First-principles data

Ag₅AsO₄F₂ (Amm2, orthorhombic), free holes by HSE06 + spin-orbit coupling -> Seebeck coefficient (1e+18 cm⁻³ doping, 300 K) 675 μV K⁻¹, Seebeck coefficient (1e+19 cm⁻³ doping, 300 K) 477 μV K⁻¹, Seebeck coefficient (1e+20 cm⁻³ doping, 300 K) 279 μV K⁻¹, Seebeck coefficient (1e+21 cm⁻³ doping, 300 K) 92 μV K⁻¹
NbRb₃S₄ (Pnma, orthorhombic) by r²SCAN and r²SCAN+rVV10 -> ε_inf 3.57, vibrational part of the static dielectric constant 3.72, refractive index n 1.89, birefringence 0.031, reflectivity below the band gap 0.095, electronic polarizability 27.7 Å³ per formula unit